Crystal; Method; Interface separation energy [J/m2]; Minimum atom–atom distance between film and substrate [Å]; Dipole-induced potential shift at the interface [eV]
zinc tungstate (110) on cubic carbon(100); r2SCAN+rVV10; 1.13; 1.42; 0.16
lanthanum disilicate (001) on beryllium oxide (10-10); r2SCAN+rVV10; 1.32; 1.66; -1.21